{"formula": "SrCu2O2", "sg": "I41/amd", "case": "carriers: both", "xc": "PBEsol, with HSE06's band energies", "electron mobility μe along the most favorable axis, from full electron–phonon matrix elements [cm² V⁻¹ s⁻¹]": 120, "in-plane (basal) mobility of electrons in a uniaxial crystal [cm² V⁻¹ s⁻¹]": 120, "electron mobility along the c axis of a tetragonal, trigonal or hexagonal crystal [cm² V⁻¹ s⁻¹]": 110, "product of the electron mobility and the 3/2 power of the relative DOS effective mass [cm² V⁻¹ s⁻¹]": 24, "electron momentum relaxation time [fs]": 24, "n-type Seebeck coefficient magnitude predicted by that model for 10¹⁸ carriers/cm³ [μV K⁻¹]": 350}
{"formula": "Ag2BeSnS4", "sg": "I-4", "case": "carriers: electrons", "xc": "PBEsol, with HSE06's band energies", "electron mobility μe along the most favorable axis, from full electron–phonon matrix elements [cm² V⁻¹ s⁻¹]": 400, "in-plane (basal) mobility of electrons in a uniaxial crystal [cm² V⁻¹ s⁻¹]": 380, "electron mobility along the c axis of a tetragonal, trigonal or hexagonal crystal [cm² V⁻¹ s⁻¹]": 400, "product of the electron mobility and the 3/2 power of the relative DOS effective mass [cm² V⁻¹ s⁻¹]": 43, "electron momentum relaxation time [fs]": 54, "n-type Seebeck coefficient magnitude predicted by that model for 10¹⁸ carriers/cm³ [μV K⁻¹]": 270}
{"formula": "orthorhombic Cd2SnO4", "case": "carriers: electrons", "xc": "PBEsol, with HSE06's band energies", "electron mobility μe along the most favorable axis, from full electron–phonon matrix elements [cm² V⁻¹ s⁻¹]": 410, "product of the electron mobility and the 3/2 power of the relative DOS effective mass [cm² V⁻¹ s⁻¹]": 32, "electron momentum relaxation time [fs]": 42, "n-type Seebeck coefficient magnitude predicted by that model for 10¹⁸ carriers/cm³ [μV K⁻¹]": 240, "acoustic-mode share of the resistance to electron transport, to the nearest 5 percent [%]": 0.00, "conduction-band density-of-states mass from the HSE06 band structure [m_0]": 0.20}
{"formula": "CdZnTe2", "sg": "I-42d", "case": "carriers: electrons", "xc": "PBEsol, with HSE06's band energies", "electron mobility μe along the most favorable axis, from full electron–phonon matrix elements [cm² V⁻¹ s⁻¹]": 1400, "in-plane (basal) mobility of electrons in a uniaxial crystal [cm² V⁻¹ s⁻¹]": 1400, "electron mobility along the c axis of a tetragonal, trigonal or hexagonal crystal [cm² V⁻¹ s⁻¹]": 1400, "product of the electron mobility and the 3/2 power of the relative DOS effective mass [cm² V⁻¹ s⁻¹]": 47, "electron momentum relaxation time [fs]": 88, "n-type Seebeck coefficient magnitude predicted by that model for 10¹⁸ carriers/cm³ [μV K⁻¹]": 200}
{"formula": "MgZnSe2", "sg": "P-4m2", "case": "carriers: electrons", "xc": "PBEsol, with HSE06's band energies", "electron mobility μe along the most favorable axis, from full electron–phonon matrix elements [cm² V⁻¹ s⁻¹]": 450, "in-plane (basal) mobility of electrons in a uniaxial crystal [cm² V⁻¹ s⁻¹]": 450, "μe along c [cm² V⁻¹ s⁻¹]": 440, "product of the electron mobility and the 3/2 power of the relative DOS effective mass [cm² V⁻¹ s⁻¹]": 32, "electron momentum relaxation time [fs]": 46, "n-type Seebeck coefficient magnitude predicted by that model for 10¹⁸ carriers/cm³ [μV K⁻¹]": 230}
{"formula": "Al5As3Se3", "sg": "Cm", "case": "carriers: both", "xc": "PBEsol, with HSE06's band energies", "electron mobility μe along the most favorable axis, from full electron–phonon matrix elements [cm² V⁻¹ s⁻¹]": 320, "product of the electron mobility and the 3/2 power of the relative DOS effective mass [cm² V⁻¹ s⁻¹]": 77, "electron momentum relaxation time [fs]": 54, "n-type Seebeck coefficient magnitude predicted by that model for 10¹⁸ carriers/cm³ [μV K⁻¹]": 370, "conduction-band density-of-states mass from the HSE06 band structure [m_0]": 0.46, "μ(m*_DOS/m0)^(3/2) for holes [cm² V⁻¹ s⁻¹]": 43}
{"formula": "CsAuTe", "sg": "Pmma", "case": "carriers: electrons", "xc": "PBEsol, with HSE06's band energies", "electron mobility μe along the most favorable axis, from full electron–phonon matrix elements [cm² V⁻¹ s⁻¹]": 170, "product of the electron mobility and the 3/2 power of the relative DOS effective mass [cm² V⁻¹ s⁻¹]": 25, "electron momentum relaxation time [fs]": 17, "n-type Seebeck coefficient magnitude predicted by that model for 10¹⁸ carriers/cm³ [μV K⁻¹]": 400, "acoustic-mode share of the resistance to electron transport, to the nearest 5 percent [%]": 5, "conduction-band density-of-states mass from the HSE06 band structure [m_0]": 0.43}
{"formula": "Ca2CdP2", "sg": "Cmc2_1", "xc": "PBEsol, with HSE06's band energies", "remark": "not converged", "electron mobility μe along the most favorable axis, from full electron–phonon matrix elements [cm² V⁻¹ s⁻¹]": 210, "hole transport lifetime τtr [fs]": 26, "μ(m*_DOS/m0)^(3/2) for holes [cm² V⁻¹ s⁻¹]": 43, "ambipolar mobility [cm² V⁻¹ s⁻¹]": 94}